compound & case & theory & remark & initial-state O 1s binding-energy shift (relative to its element's mean in the defect-free film) [eV] & initial-state O 1s binding-energy shift (relative to the same atom without the defect) [eV] \\
\hline
amorphous InGaZnO4 & O atom (bonded to 2 Ga and 1 Zn; 3.21 Å from the defect) at an O vacancy with one H 2.1 Å away (charge -1; as H on metal; the missing O was bonded to 1 Ga and 2 Zn; the metals nearest to the vacant site are Zn at 1.4 Å, Ga at 1.6 Å, Zn at 2.8 Å, Zn at 3.4 Å and Zn at 3.6 Å) & r2SCAN & not checked against measurements; a learned potential made the glass; metals trap two of the electrons, and in HSE06 such forms are almost never as stable as charge +1; without the cell's charged background, about 0.2 eV higher per unit of positive charge; with the core hole its sign may differ & -0.26 & -0.63 \\
amorphous mixed oxide of indium, gallium and zinc in the atomic proportions 3:1:1 & O atom (bonded to 2 In, 1 Ga and 1 Zn; 3.17 Å from the defect) at interstitial H (charge -1; as H on metal; nearest metals Zn at 1.6 Å, In at 2.0 Å, In at 2.7 Å, Ga at 3.1 Å and In at 3.4 Å) & r2SCAN & not checked against measurements; a learned potential made the glass; usually not the lowest form at this charge; without the cell's charged background, about 0.2 eV higher per unit of positive charge; with the core hole its sign may differ & -0.14 & -0.06 \\
amorphous gallium zinc oxide with an atomic Ga:Zn ratio of 1:5 & O atom (bonded to 1 Ga and 3 Zn; 3.04 Å from the defect) at an O vacancy with one H 2.1 Å away (charge -1; as H on metal; the missing O was bonded to 1 Ga and 2 Zn; the metals nearest to the vacant site are Ga at 1.4 Å, Zn at 1.7 Å, Zn at 1.7 Å, Zn at 2.9 Å and Ga at 3.2 Å) & r2SCAN & not checked against measurements; a learned potential made the glass; metals trap two of the electrons, and in HSE06 such forms are almost never as stable as charge +1; without the cell's charged background, about 0.2 eV higher per unit of positive charge; with the core hole its sign may differ & 0.17 & -0.17 \\
glassy Ga$_2$O$_3$ & O atom (bonded to 3 Ga; 3.69 Å from the defect) at an O vacancy (charge 0; the missing O was bonded to 3 Ga; nearest metals Ga at 1.5 Å, Ga at 1.6 Å, Ga at 2.1 Å, Ga at 3.2 Å and Ga at 3.4 Å) & r2SCAN & not checked against measurements; a learned potential made the glass; with the core hole its sign may differ & 0.27 & 0.15 \\
amorphous mixed oxide of indium, gallium and zinc in the atomic proportions 1:2:1 & O atom (bonded to 1 In, 1 Ga and 2 Zn; 3.94 Å from the defect) at interstitial H (charge -1; as H on metal; nearest metals Ga at 1.6 Å, Ga at 2.7 Å, Zn at 2.7 Å, Zn at 3.0 Å and Zn at 3.3 Å) & r2SCAN & not checked against measurements; a learned potential made the glass; usually not the lowest form at this charge; without the cell's charged background, about 0.2 eV higher per unit of positive charge; with the core hole its sign may differ & 0.01 & -0.12 \\
amorphous mixed oxide of indium, gallium and zinc in the atomic proportions 3:2:1 & O atom (bonded to 3 In and 1 Ga; 3.46 Å from the defect) at an O vacancy holding two H (charge +2; as one H on metal and a hydroxyl; the missing O was bonded to 2 In and 2 Ga; nearest metals Ga at 1.7 Å, In at 2.3 Å, In at 2.4 Å, Ga at 2.6 Å and In at 3.5 Å) & r2SCAN & not checked against measurements; a learned potential made the glass; without the cell's charged background, about 0.2 eV higher per unit of positive charge; with the core hole its sign may differ & -0.31 & 0.32 \\
amorphous In2O3 & O atom (bonded to 4 In; 3.87 Å from the defect) at interstitial H (charge +1; as a hydroxyl; nearest metals In at 2.4 Å, In at 2.7 Å, In at 2.7 Å, In at 2.8 Å and In at 2.8 Å) & r2SCAN & not checked against measurements; a learned potential made the glass; without the cell's charged background, about 0.2 eV higher per unit of positive charge; with the core hole its sign may differ & -0.41 & 0.27 \\
amorphous In-Ga-Zn oxide (In:Ga:Zn = 2:3:1) & O atom (bonded to 1 In and 2 Ga; 3.89 Å from the defect) at an O vacancy (charge +2; the missing O was bonded to 1 In and 2 Ga; nearest metals Ga at 2.3 Å, Ga at 2.4 Å, In at 2.6 Å, Zn at 2.8 Å and Ga at 3.1 Å) & r2SCAN & not checked against measurements; a learned potential made the glass; includes a lasting rearrangement of the glass; without the cell's charged background, about 0.2 eV higher per unit of positive charge; with the core hole its sign may differ & 0.02 & 0.30 \\
amorphous gallium zinc oxide with an atomic Ga:Zn ratio of 1:1 & O atom (bonded to 1 Ga and 2 Zn; 3.68 Å from the defect) at interstitial H (charge -1; as a hydroxyl; nearest metals Zn at 2.4 Å, Zn at 2.4 Å, Zn at 2.5 Å, Zn at 2.6 Å and Ga at 2.7 Å) & r2SCAN & not checked against measurements; a learned potential made the glass; metals trap two of the electrons; includes a lasting rearrangement of the glass; without the cell's charged background, about 0.2 eV higher per unit of positive charge; with the core hole its sign may differ & -0.76 & -0.17 \\
amorphous In-Ga-Zn oxide (In:Ga:Zn = 1:1:2) & O atom (bonded to 1 Ga and 2 Zn; 3.44 Å from the defect) at an O vacancy with one H 3.1 Å away (charge -1; as H on metal; the missing O was bonded to 2 Ga and 1 Zn; the metals nearest to the vacant site are In at 1.8 Å, Zn at 2.1 Å, Ga at 2.7 Å, In at 3.0 Å and Ga at 3.1 Å) & r2SCAN & not checked against measurements; a learned potential made the glass; it may ionize in a larger cell; metals trap two of the electrons, and in HSE06 such forms are almost never as stable as charge +1; without the cell's charged background, about 0.2 eV higher per unit of positive charge; with the core hole its sign may differ & -0.14 & -0.11 \\
amorphous mixed oxide of indium, gallium and zinc in the atomic proportions 4:1:1 & O atom (bonded to 2 In and 1 Ga; 3.82 Å from the defect) at an O vacancy (charge +2; the missing O was bonded to 2 In and 1 Ga; nearest metals In at 2.0 Å, Ga at 2.1 Å, In at 2.7 Å, Zn at 3.1 Å and Ga at 3.1 Å) & r2SCAN & not checked against measurements; a learned potential made the glass; without the cell's charged background, about 0.2 eV higher per unit of positive charge; with the core hole its sign may differ & 0.37 & 0.55 \\
amorphous mixed oxide of indium, gallium and zinc in the atomic proportions 1:3:6 & O atom (bonded to 1 Ga and 3 Zn; 3.15 Å from the defect) at interstitial H (charge -1; as H on metal; nearest metals Zn at 1.7 Å, Zn at 1.9 Å, Zn at 2.0 Å, Zn at 3.1 Å and Zn at 3.4 Å) & r2SCAN & not checked against measurements; a learned potential made the glass; usually not the lowest form at this charge; includes a lasting rearrangement of the glass; without the cell's charged background, about 0.2 eV higher per unit of positive charge; with the core hole its sign may differ & 0.09 & 0.02 \\
amorphous mixed oxide of indium, gallium and zinc in the atomic proportions 4:2:3 & O atom (bonded to 2 In, 1 Ga and 1 Zn; 3.25 Å from the defect) at an O vacancy with one H 3.7 Å away (charge -1; as H on metal; the missing O was bonded to 1 In, 1 Ga and 2 Zn; the metals nearest to the vacant site are Zn at 1.6 Å, In at 2.0 Å, In at 2.2 Å, Zn at 2.3 Å and Ga at 3.0 Å) & r2SCAN & not checked against measurements; a learned potential made the glass; it may ionize in a larger cell; metals trap two of the electrons, and in HSE06 such forms are almost never as stable as charge +1; without the cell's charged background, about 0.2 eV higher per unit of positive charge; with the core hole its sign may differ & 0.46 & -0.20 \\
amorphous indium zinc oxide with an atomic In:Zn ratio of 2:1 & O atom (bonded to 1 In and 3 Zn; 2.60 Å from the defect) at interstitial H (charge -1; as H on metal; nearest metals Zn at 2.0 Å, In at 2.0 Å, Zn at 2.0 Å, Zn at 2.3 Å and Zn at 3.1 Å) & r2SCAN & not checked against measurements; a learned potential made the glass; it may ionize in a larger cell; usually not the lowest form at this charge; without the cell's charged background, about 0.2 eV higher per unit of positive charge; with the core hole its sign may differ & -0.02 & -0.08 \\
amorphous gallium zinc oxide with an atomic Ga:Zn ratio of 1:2 & O atom (bonded to 1 Ga and 3 Zn; 3.34 Å from the defect) at an O vacancy holding one H (charge -1; as H on metal; the missing O was bonded to 3 Ga; nearest metals Ga at 1.5 Å, Ga at 1.9 Å, Ga at 2.0 Å, Zn at 2.5 Å and Zn at 3.4 Å) & r2SCAN & not checked against measurements; a learned potential made the glass; it may ionize in a larger cell; metals trap two of the electrons, and in HSE06 such forms are almost never as stable as charge +1; without the cell's charged background, about 0.2 eV higher per unit of positive charge; with the core hole its sign may differ & -0.37 & -0.46 \\
amorphous In-Ga-Zn oxide (In:Ga:Zn = 1:3:2) & O atom (bonded to 2 Ga and 2 Zn; 2.53 Å from the defect) at an O vacancy with one H 2.6 Å away (charge -1; as H on metal; the missing O was bonded to 1 Ga and 3 Zn; the metals nearest to the vacant site are Ga at 1.5 Å, Zn at 1.7 Å, Zn at 1.8 Å, Zn at 3.0 Å and Ga at 3.3 Å) & r2SCAN & not checked against measurements; a learned potential made the glass; metals trap two of the electrons, and in HSE06 such forms are almost never as stable as charge +1; without the cell's charged background, about 0.2 eV higher per unit of positive charge; with the core hole its sign may differ & 0.53 & -0.45 \\
amorphous indium zinc oxide with an atomic In:Zn ratio of 5:1 & O atom (bonded to 3 In; 3.16 Å from the defect) at an O vacancy (charge 0; the missing O was bonded to 3 In; nearest metals In at 1.6 Å, In at 1.7 Å, In at 2.0 Å and In at 3.8 Å) & r2SCAN & not checked against measurements; a learned potential made the glass; with the core hole its sign may differ & -0.21 & 0.10 \\
amorphous indium gallium oxide with an atomic In:Ga ratio of 3:1 & O atom (bonded to 2 In and 1 Ga; 2.98 Å from the defect) at an O vacancy holding one H (charge +1; as H on metal; the missing O was bonded to 3 In and 1 Ga; nearest metals In at 2.1 Å, In at 2.1 Å, Ga at 2.4 Å, In at 2.6 Å and In at 3.6 Å) & r2SCAN & not checked against measurements; a learned potential made the glass; without the cell's charged background, about 0.2 eV higher per unit of positive charge; with the core hole its sign may differ & 0.38 & -0.02 \\
amorphous indium gallium oxide with an atomic In:Ga ratio of 1:2 & O atom (bonded to 1 In and 2 Ga; 3.85 Å from the defect) at interstitial H (charge +1; as a hydroxyl; nearest metals Ga at 2.6 Å, Ga at 2.6 Å, Ga at 2.7 Å, Ga at 3.1 Å and In at 3.3 Å) & r2SCAN & not checked against measurements; a learned potential made the glass; includes a lasting rearrangement of the glass; without the cell's charged background, about 0.2 eV higher per unit of positive charge; with the core hole its sign may differ & -0.08 & 0.25 \\
amorphous In-Ga oxide (In:Ga = 1:5) & O atom (bonded to 3 Ga; 2.85 Å from the defect) at an O vacancy (charge 0; the missing O was bonded to 3 Ga; nearest metals Ga at 1.4 Å, Ga at 1.7 Å, Ga at 2.1 Å, Ga at 3.1 Å and Ga at 3.6 Å) & r2SCAN & not checked against measurements; a learned potential made the glass; with the core hole its sign may differ & 0.07 & 0.00 \\
amorphous In-Ga-Zn oxide (In:Ga:Zn = 1:4:1) & O atom (bonded to 2 Ga and 1 Zn; 3.00 Å from the defect) (the higher in shift of 2 such) at an O vacancy holding one H (charge +1; as H on metal; the missing O was bonded to 1 In, 2 Ga and 1 Zn; nearest metals Ga at 1.8 Å, In at 2.3 Å, Ga at 2.8 Å, Zn at 2.9 Å and Zn at 3.2 Å) & r2SCAN & not checked against measurements; a learned potential made the glass; without the cell's charged background, about 0.2 eV higher per unit of positive charge; with the core hole its sign may differ & 0.37 & 0.28 \\
amorphous In-Zn oxide (In:Zn = 1:3) & O atom (bonded to 1 In and 3 Zn; 2.97 Å from the defect) at an O vacancy (charge 0; the missing O was bonded to 1 In and 3 Zn; nearest metals In at 1.7 Å, Zn at 1.8 Å, Zn at 2.1 Å, Zn at 2.5 Å and In at 3.3 Å) & r2SCAN & not checked against measurements; a learned potential made the glass; it may ionize in a larger cell; with the core hole its sign may differ & 0.16 & 0.24 \\
amorphous indium gallium oxide with an atomic In:Ga ratio of 1:1 & O atom (bonded to 2 In and 1 Ga; 2.41 Å from the defect) at interstitial H (charge -1; as H on metal; nearest metals Ga at 1.6 Å, In at 2.0 Å, Ga at 2.7 Å, In at 2.7 Å and Ga at 3.3 Å) & r2SCAN & not checked against measurements; a learned potential made the glass; usually not the lowest form at this charge; without the cell's charged background, about 0.2 eV higher per unit of positive charge; with the core hole its sign may differ & -0.38 & -0.21 \\
amorphous mixed oxide of indium, gallium and zinc in the atomic proportions 2:1:1 & O atom (neighbours Zn at 1.90 Å (which has 4 O), Zn at 1.96 Å (4 O), Zn at 1.97 Å (3 O), In at 2.19 Å (6 O); H at 2.14 Å; 2.02 Å from the defect) at an O vacancy with one H 3.1 Å away (charge -1; as H on metal; the missing O was bonded to 1 Ga and 2 Zn; the metals nearest to the vacant site are Zn at 1.6 Å, Ga at 1.6 Å, Zn at 2.2 Å, Zn at 2.6 Å and In at 3.3 Å) & r2SCAN & not checked against measurements; a learned potential made the glass; the structure isn't a minimum in HSE06; it may ionize in a larger cell; metals trap two of the electrons, and in HSE06 such forms are almost never as stable as charge +1; without the cell's charged background, about 0.2 eV higher per unit of positive charge; with the core hole its sign may differ & -0.42 & -0.47 \\